Calculated properties

With r2SCAN, we obtain for a nearest-neighbor Oᵢ–Nᵢ pair in 4H-SiC (4H polytype, charge +1, Cs symmetry, local vibrational mode: the 2nd highest of 5 found about its light atoms) a harmonic wavenumber of 1109 cm^-1, a harmonic frequency ω with nitrogen-15 substituted for the defect's nitrogen-14 atom of 1102 cm^-1, a harmonic LVM frequency with the defect's ¹⁶O replaced by ¹⁸O of 1096 cm^-1 and a wavenumber ν̃ in the harmonic approximation (C-13 rather than C-12 at a site 1.45 Å away from the defect's O) of 1091 cm^-1.
Calculations on the band of the scissor of NH2 bonded to Si (3 modes per cell) at the reacting site after the step N-H* + MoO2Cl2 → N-MoO2Cl* + HCl on Si(100)-(2×1), with one NH2 and one H on each dimer, and every NH2 on the same side of the row (1.2 nm² cell) with PBEsol (remark: the product may have lower forms) yield an intensity-weighted band centre (harmonic) of 1496 cm^-1.
Calculations on Nb on Hf's site next to interstitial H in monoclinic HfO2 (P21/c) (charge 0, C1 symmetry, local vibrational mode: the 3rd highest of 3) with RPBE at r²SCAN's lattice yield a harmonic wavenumber of 979 cm^-1.
With PBEsol, we obtain for the band of the Al-N stretch of NH2 bonded to Al and Hf (one mode per cell) at the reacting site after the step N-H* + HfCl4 → N-HfCl3* + HCl on AlN(101̄0) fully covered with Al–NH₂ and N–H groups (one adsorbate per top-layer Al or N) (slab model with a cell area of 0.9 nm²) (remark: the product may have lower forms; less sure, as it couples to atoms that were held) a harmonic wavenumber of 609 cm^-1.
With rev-vdW-DF2, we obtain for the band of the Ge-H stretch of GeH bonded to three Ge (8 modes per cell) on dimerized Ge(100) slab (2×1 reconstruction, one terminal H per dimer atom) (slab model with a cell area of 1.3 nm²) an intensity-weighted band centre (harmonic) of 1966 cm^-1.
With PBEsol, we obtain for the band of the symmetric C-H stretch of CH3 bonded to O (2 modes per cell) at the reacting site after the step O-H* + SiPh(OMe)3 → O-SiPh(OMe)2* + MeOH on α-cristobalite SiO2(101) with 4.9 single silanols per nm² (1.6 nm² cell) (remark: such values missed their lab check in r2SCAN+rVV10; the product may have lower forms) an intensity-weighted band centre (harmonic) of 2939 cm^-1.
With PBEsol at r²SCAN's lattice, we obtain for a nearest-neighbor Ca_Al–C_O pair in alpha-Al₂O₃ (charge +1, C1 symmetry, local vibrational mode: the highest of 2) (remark: its lab check passed, but had no case like this) a harmonic wavenumber for a supercell of 80 lattice sites with single-k-point sampling of 961 cm^-1.
Calculations on the band of the antisymmetric N-H stretch of hydrogen-bonded NH2 bonded to Si (one mode per cell) at the reacting site after the step N-H* + Hf(NEtMe)4 → N-Hf(NEtMe)3* + HNEtMe on β-Si3N4(0001) with 6.0 NH2 and 6.0 NH per nm² (1.5 nm² cell) with r²SCAN+rVV10 (remark: such values missed their lab check in r2SCAN+rVV10; the product may have lower forms) yield a harmonic wavenumber of 3567 cm^-1 and a harmonic freq. (deuterated, H → D) of 2621 cm^-1.
Calculations on the band of the O-H stretch of OH bonded to three La (8 modes per cell) on hydroxylated hexagonal La₂O₃(0001) surface with 10.0 OH/nm² (slab model with a cell area of 1.2 nm²) with r²SCAN+rVV10 (remark: such values missed their lab check in r2SCAN+rVV10; one of several forms of this termination) yield an intensity-weighted band centre (harmonic) of 3782 cm^-1, a fundamental frequency in the Morse oscillator model of 3593 cm^-1 and a harmonic freq. (deuterated, H → D) of 2753 cm^-1.
Calculations on gaseous ZrHCl2⁺ (singlet, cation of: dichlorohydridozirconium) with ωB97X-D3(BJ) yield a harm. freq. (mode 1/6, ascending) of 111 cm^-1, a harm. freq. (mode 2/6, ascending) of 337 cm^-1, a harm. freq. (mode 3/6, ascending) of 455 cm^-1, a harm. freq. (mode 4/6, ascending) of 484 cm^-1, a harm. freq. (mode 5/6, ascending) of 553 cm^-1 and a harm. freq. (mode 6/6, ascending) of 1864 cm^-1.
Calculations on gaseous CF2Br⁻ (singlet, anion of: bromodifluoromethyl radical) with ωB97X-D3(BJ) yield a harm. freq. (mode 1/6, ascending) of 98 cm^-1, a harm. freq. (mode 2/6, ascending) of 187 cm^-1, a harm. freq. (mode 3/6, ascending) of 374 cm^-1, a harm. freq. (mode 4/6, ascending) of 624 cm^-1, a harm. freq. (mode 5/6, ascending) of 979 cm^-1 and a harm. freq. (mode 6/6, ascending) of 1092 cm^-1.
Calculations on a nearest-neighbor Hᵢ–Hᵢ pair in monoclinic Ga₂O₃ (charge 0, Cs symmetry, local vibrational mode: the 3rd highest of 4, mainly a rattling of the whole H2 molecule) with PBEsol at r²SCAN's lattice (remark: the structure may be metastable in r2SCAN) yield a harmonic wavenumber of 922 cm^-1.
Calculations on gaseous ZnFI (name: fluoroiodozinc) with ωB97X-D3(BJ) yield a harm. freq. (mode 1/4, ascending) of 118 cm^-1, a harm. freq. (mode 2/4, ascending) of 118 cm^-1, a harm. freq. (mode 3/4, ascending) of 262 cm^-1 and a harm. freq. (mode 4/4, ascending) of 679 cm^-1.
With r2SCAN, we obtain for B on Si's site next to a vacancy of Si in zinc-blende SiGe (F-43m) (an ordered alloy, charge -1, Cs symmetry, local vibrational mode: the 2nd highest of 3) (remark: a nearby empty level may soften the modes too much; another spin is lower in r2SCAN) a harmonic wavenumber of 550 cm^-1, a harmonic wavenumber for a supercell of 64 lattice sites with single-k-point sampling of 549 cm^-1 and a harmonic local-mode frequency with boron-10 substituted for the defect's boron-11 atom of 574 cm^-1.